Calculated properties

According to PBE, LiMgGe (space group P-62m) has a cell volume per atom of 18 Å^3/atom.